- isolated Al(ads) on biaxially strained Ir(111) (ε = −3%, compressive): transition-state theory on r²SCAN+rVV10 (remark: not checked against measurements) rate constant k$_{hop}$(25 °C) per path, easiest direction 3e+09 s⁻¹, rate constant k$_{hop}$(100 °C) per path, easiest direction 1.3e+10 s⁻¹, rate constant k$_{hop}$(250 °C) per path, easiest direction 6.7e+10 s⁻¹, rate constant k$_{hop}$(400 °C) per path, easiest direction 1.7e+11 s⁻¹
- adsorbed Co monomer on a pseudomorphic Zn double layer on Cu(111): transition-state theory on PBEsol with r²SCAN+rVV10's prefactor (remark: not checked against measurements; the added element's arrangement is assumed; only a scale, as the barrier is under 3 kT) rate constant k$_{hop}$(400 °C) per path, easiest direction 1.2e+11 s⁻¹
- Au adatom on Rh(111): transition-state theory on PBEsol (remark: the same calculation in r2SCAN+rVV10 missed its lab check on barriers) rate constant k$_{hop}$(25 °C) per path, easiest direction 5.2e+09 s⁻¹, rate constant k$_{hop}$(100 °C) per path, easiest direction 1.6e+10 s⁻¹, rate constant k$_{hop}$(250 °C) per path, easiest direction 5.4e+10 s⁻¹
- a single Sn adatom on TiN(111), with a full layer of O in the places of the next N: transition-state theory on RPBE with r²SCAN+rVV10's prefactor (remark: the same calculation in r2SCAN+rVV10 missed its lab check on barriers; an idealized termination) rate constant k$_{hop}$(25 °C) per path, easiest direction 8.7e+07 s⁻¹, rate constant k$_{hop}$(100 °C) per path, easiest direction 6.9e+08 s⁻¹, rate constant k$_{hop}$(250 °C) per path, easiest direction 7.3e+09 s⁻¹, rate constant k$_{hop}$(400 °C) per path, easiest direction 2.7e+10 s⁻¹
- a single Bi adatom on Mg(0001): transition-state theory on RPBE with r²SCAN+rVV10's prefactor (remark: the same calculation in r2SCAN+rVV10 missed its lab check on barriers; only a scale, as the barrier is under 3 kT) rate constant k$_{hop}$(100 °C) per path, easiest direction 1e+11 s⁻¹, rate constant k$_{hop}$(250 °C) per path, easiest direction 2.1e+11 s⁻¹, rate constant k$_{hop}$(400 °C) per path, easiest direction 3.1e+11 s⁻¹
- single Pb atom adsorbed on the pristine β-Mo$_{2}$N(001) surface: transition-state theory on r²SCAN+rVV10 with rev-vdW-DF2's prefactor (remark: this method missed its lab check on barriers; the slab's magnetism may be an artefact) rate constant k$_{hop}$(25 °C) per path, easiest direction 0.0024 s⁻¹, rate constant k$_{hop}$(100 °C) per path, easiest direction 2.5 s⁻¹, rate constant k$_{hop}$(250 °C) per path, easiest direction 6600 s⁻¹, rate constant k$_{hop}$(400 °C) per path, easiest direction 520000 s⁻¹
- individual Ru adatom on Ag(111) at +3% (tensile) in-plane biaxial strain: transition-state theory on PBEsol with r²SCAN+rVV10's prefactor (remark: not checked against measurements; only a scale, as the barrier is under 3 kT) rate constant k$_{hop}$(25 °C) per path, easiest direction 4.9e+11 s⁻¹, rate constant k$_{hop}$(100 °C) per path, easiest direction 6.3e+11 s⁻¹, rate constant k$_{hop}$(250 °C) per path, easiest direction 8.4e+11 s⁻¹, rate constant k$_{hop}$(400 °C) per path, easiest direction 9.8e+11 s⁻¹
- isolated Ta(ads) on biaxially strained Pt(111) (ε = −3%, compressive): transition-state theory on PBEsol with r²SCAN+rVV10's prefactor (remark: not checked against measurements; only a scale, as the barrier is under 3 kT) rate constant k$_{hop}$(100 °C) per path, easiest direction 2e+11 s⁻¹, rate constant k$_{hop}$(250 °C) per path, easiest direction 4.5e+11 s⁻¹, rate constant k$_{hop}$(400 °C) per path, easiest direction 7e+11 s⁻¹